Task: estimate the SG4 result for a neutral Ta-site vacancy (next to 2 Ir and 6 Mo) in Ir1 Mo3 Ta4 [Pmmm] (32-atom cell, from the pure elements) (remark: doubtful: it includes the strain energy of another functional's geometry).
Answer: formation energy 4.76 eV

Q: What does optB88-vdW give for a neutral Y-site vacancy (next to 4 Cu and 4 Pd) in Cu2 Pd1 Y3 [P4/mmm] (24-atom cell, from the pure elements) (remark: doubtful: it includes the strain energy of another functional's geometry)?
A: The formation energy is 2.29 eV.

Task: estimate the r²SCAN result for a neutral Se-site vacancy (site 3 of 3) in S5 Se3 V1 W3 [P3m1] (36-atom cell, from the pure elements) (remark: doubtful: it includes the strain energy of another functional's geometry).
Answer: formation energy 2.53 eV

Task: estimate the r²SCAN result for a neutral C vacancy in SnGe14C [P3m1] (64-atom cell, from the pure elements).
Answer: formation energy -2.53 eV

Task: estimate the MACE-MPA-0 (machine-learned potential) result for neutral Pt on the Ni site (site 2 of 2) in Fe1 Ni2 Pt1 [I4/mmm] (48-atom cell, from the pure elements).
Answer: formation energy -0.02 eV

Task: estimate the r²SCAN result for a neutral Ga-site vacancy (site 2 of 3) in Ga4 Mn1 Ni3 Y2 [P-4m2] (30-atom cell, from the pure elements).
Answer: formation energy 1.90 eV

Q: What does MACE-MPA-0 (machine-learned potential) give for the neutral He interstitial in Ba2 Lu1 O6 Sb1 [Fm-3m] (40-atom cell, from the pure elements)?
A: The formation energy is 0.65 eV.

Task: estimate the r2SCAN+rVV10 result for a neutral Fe-site vacancy in Fe1 Si1 Y1 [P4/nmm] (24-atom cell, from the pure elements) (remark: doubtful: it includes the strain energy of another functional's geometry).
Answer: formation energy 0.90 eV

Q: What does PET-MAD-S 1.6 (machine-learned potential) give for the neutral Au interstitial in tungsten diarsenide (WAs2) [C2/m] (36-atom cell, W-rich)?
A: The formation energy is 4.53 eV.

Task: estimate the r²SCAN result for a neutral As-site vacancy (site 3 of 3) in As6 Ga7 Sb1 [I-4m2] (28-atom cell, from the pure elements).
Answer: formation energy 3.28 eV

Q: What does MACE-MPA-0 (machine-learned potential) give for neutral Pt on the Ga site in Ga1 Mg4 Pt2 Si1 [P-6m2] (32-atom cell, from the pure elements)?
A: The formation energy is 0.58 eV.

Q: What does r2SCAN+D3(BJ) give for neutral S on the Hf site in a sheet of Hf2 S6 Ti1 (36-atom cell, from the pure elements) (remark: doubtful: it includes the strain energy of another functional's geometry)?
A: The formation energy is 6.65 eV.

Q: What does GGA-PBEsol give for a neutral Sr vacancy in SrHfO3 [R-3c] (30-atom cell, from the pure elements) (remark: doubtful: the cell's symmetry or starting geometry may have kept it from a lower structure)?
A: The formation energy is 9.10 eV.

Task: estimate the r²SCAN result for a neutral La vacancy (site 1 of 2) in SrLaO [P-1] (36-atom cell, from the pure elements).
Answer: formation energy 2.63 eV

Task: estimate the GGA-PBEsol result for a neutral Ga interstitial in SrAuZn2Ga [I4mm] (25-atom cell, from the pure elements).
Answer: formation energy 1.25 eV

Q: What does PET-OMAD-S (machine-learned potential) give for a neutral Sb-site vacancy in Ge1 Sb2 Zr6 [P31m] (27-atom cell, from the pure elements)?
A: The formation energy is 3.77 eV.